pristine TiN(100), one impact of a neutral 25 eV Ar atom, perpendicular impact aimed 1.08 Å off the topmost N and 1.12 Å off Ti 0.2 Å under the top, slab held at 0 K, depths counted downward from the highest host atom, negative above it / r2SCAN molecular dynamics (remark: one trajectory, not a mean) / projectile depth after 1.2 fs -3.92 Å / projectile depth after 7.1 fs -3.27 Å / projectile depth after 13 fs -2.62 Å / projectile depth after 19 fs -1.97 Å / projectile depth after 25.5 fs -1.33 Å / projectile depth after 30.4 fs -0.97 Å